Calculated properties

Within B3LYP-D4/C-PCM with no outer waters, aqueous [Fe(C3H4N2)(OH)(H2O)4]²⁺ (octahedral, sextet, ligand bound by 1 ring N, protonated at ring N; ligand, in any protonation state: pyrazole) is found to have a Fe–N(ring) bond length of 2.068 Å, an iron–hydroxide bond length of 1.834 Å, a shortest Fe–O(water) distance of 2.103 Å and a longest Fe–O(H2O) bond of 2.192 Å.